[DFT (PBEsol)] Sr2MgB2O6 (C2/m), (100) surface, 3.9 Å film: γ_surf = 1.1 J/m²
[DFT (PBE)] Au₂Ag (112̄0) surface (P3̄m1, No. 164), 4.3 Å thin film (remark: doubtful: it includes the strain energy of another functional's geometry): γ_surf = 0.9 J/m²
[r2SCAN meta-GGA] Hf₃Ti₃N₄O₆ (Amm2, No. 38), Cl dopant on an O site (next to 4 Ti), dopant: Cl, 8.33%: total spin moment per cell = 1 μB, largest atomic spin magnetic moment = 0.424 μB
[DFT (PBEsol)] Ge3N4 (I-43d), C substituting for N, 1 in 16: total spin moment per cell = 1 μB, largest atomic spin magnetic moment = 0.233 μB